First-principles data

PBEsol gives Sn2Mn2Tm (I4/mmm, No. 139) (on the lattice of TmMn2Ge2) an average DOS within approximately ±0.2 eV of the Fermi level of 2.403 states/eV per atom, a spin polarization near the Fermi level of -79.64 % and a largest on-site spin moment of 1.920 μB.

PBEsol predicts that Ni3Pt2CoSi6 (P4mm, No. 99) (+0.5% uniaxial strain along [110]) has a R at 589 nm of 50.52 %, an optical constant n at 589 nm of 3.530, a 589 nm extinction coefficient of 2.831, an optical constant n at 193 nm of 1.863 and a 193 nm extinction coefficient of 2.521.

LAK predicts that FeW2B2 (P4/mbm, No. 127) (remark: doubtful) has a cell volume per atom of 10.8 Å3/atom.

LDA predicts that RhRuZr6 (I4/mmm, No. 139) has an average DOS within approximately ±0.2 eV of the Fermi level of 1.033 states/eV per atom.

r2SCAN gives Ti2ZnN (Cmcm) a cell volume per atom of 12.6 Å3/atom.

PBEsol predicts that Sc2Co2Al (Immm) (remark: without LO-TO splitting) has a highest-frequency Γ mode without LO–TO splitting of 364 1/cm.

PET-MAD-S 1.6 (machine-learned potential) gives RhGeS (P21/c, No. 14) (remark: without LO-TO splitting) a highest-frequency Γ mode without LO–TO splitting of 364 1/cm.

r²SCAN+D3(BJ) gives In6TeSe2S3 (P3m1, No. 156) (-3% uniaxial strain along [11-20]) a cell volume per atom of 28.5 Å3/atom.

GW (G0W0 from r²SCAN) predicts that CTe2 (Pbcn, No. 60) (-1.6% biaxial strain in the (001) plane) has a calculated direct band gap of 2.173 eV.

rVV10 gives CSe2 (R-3c, No. 167) (at 1 GPa) a directional harmonic mean hole mass ⟨1/mh*⟩⁻¹ of 1.347 m_0 and a median optical transition energy of 3.067 eV.

PBEsol predicts that Gd3SbO7 (Cmcm) has a largest on-site spin moment of 6.778 μB.

TM predicts that Ag5Sn2 (P-1) (+1.6% biaxial strain in the (010) plane, other dimensions held) has an average DOS within approximately ±0.2 eV of the Fermi level of 0.330 states/eV per atom.

GW (G0W0 from r²SCAN) gives C10H4Cl2N2S (P-1, No. 2) (at 1.5 GPa) a calculated Eg of 3.15 eV.

r2SCAN gives Ni3Nb (P63/mmc, No. 194) a density ρ of 9.281 g cm⁻³, an avg. NN distance rNN of 2.498 Å, an a-axis lattice constant of 5.091 Å, a unit-cell edge length c of 4.289 Å and a shortest Ni–X distance (X any atom) of 2.482 Å.

HSE06 gives Ta2MgS4 (Imm2, No. 44) (at 16 GPa) an a-axis lattice constant of 3.199 Å, a lattice parameter b of 12.78 Å, a unit-cell edge length c of 5.490 Å, a density ρ of 7.614 g cm⁻³, an avg. NN distance rNN of 2.405 Å and a min. Mg–1NN distance of 2.438 Å.

PBEsol predicts that NbCu (Pm-3m, No. 221) has an average DOS within approximately ±0.2 eV of the Fermi level of 0.654 states/eV per atom and a mean carrier speed at the Fermi energy of 4.128 10⁵ m/s.